Computed values

r2SCAN+rVV10 predicts that a substrate-free ZrO2 film with a thickness of 6 cation layers, cut parallel to the (100) plane of the polar Pca21 crystal (polar axis c, 1×2 cell, bare, doped with 2 Sc for Zr and 1 O vacancy per 51 Å² cell, dopants in the second cation layer) (remark: this method missed its lab check; includes a move of the O vacancy to the surface; includes a rearrangement of a face with the dopants in the middle) has an E_seg (vs. film center, < 0 favorable) of -0.168 eV per Sc.

r2SCAN on r2SCAN+rVV10 geometries gives the 7-cation-layer free-standing (0001) slab of hexagonal wurtzite GaN (P63mc) (2×2 cell, with 3 × (OH⁻ added on the positive face and H⁺ added on the negative face), doped with 1 Sc for Ga per 35 Å² cell, dopants in the outermost cation layer at the polarization's negative face) (remark: the same calculation in r2SCAN+rVV10 missed its lab check) an E_seg (vs. film center, < 0 favorable) of 0.062 eV per Sc.

PBEsol on r2SCAN+rVV10 geometries predicts that a free-standing (101) film of 6 cation layers cut from anatase (I41/amd) TiO2 (2×1 cell, bare, doped with 2 Sc for Ti and 1 O vacancy per 39 Å² cell, dopants in the second cation layer) (remark: the same calculation in r2SCAN+rVV10 missed its lab check) has an E_seg (vs. film center, < 0 favorable) of 0.087 eV per Sc.

PBEsol on r2SCAN+rVV10 geometries predicts that a free-standing (100) film of 6 cation layers cut from β (C2/m) Ga2O3 (indexed on a 12.2 × 3.0 × 5.8 Å cell, 2×1 cell, bare, doped with 1 Sc for Ga per 35 Å² cell, dopants in the outermost cation layer) (remark: the same calculation in r2SCAN+rVV10 missed its lab check) has an E_seg (vs. film center, < 0 favorable) of -0.170 eV per Sc.